Simulation summary

Task: estimate the HSE06 (relaxed in HSE06) result for an interstitial O2 molecule in amorphous In-Ga-Zn oxide (In:Ga:Zn = 2:1:2) (remark: a learned potential made the glass; not checked against measurements, and a related check on crystals missed).
Answer: standard deviation over sites beside voids of the effective correlation energy U 0.16 eV

Q: What does DD-PBE0 give for a single O2 molecule in an interstitial position in amorphous InGaZnO4 (remark: a learned potential made the glass; not checked against measurements, and a related check on crystals missed)?
A: The standard deviation over sites beside voids of the effective correlation energy U is 0.49 eV.

Q: What does r2SCAN meta-GGA give for interstitial O2 in amorphous In-Zn-O (In:Zn = 2:1) (remark: a learned potential made the glass; not checked against measurements, and a related check on crystals missed)?
A: The standard deviation over sites beside voids of the effective correlation energy U is 0.44 eV.

Task: estimate the DD-PBE0 result for an interstitial O2 molecule in amorphous In-Zn oxide (In:Zn = 1:5) (remark: a learned potential made the glass; not checked against measurements, and a related check on crystals missed; the sites that gave a value needn't be typical).
Answer: standard deviation over sites beside voids of the effective correlation energy U 0.76 eV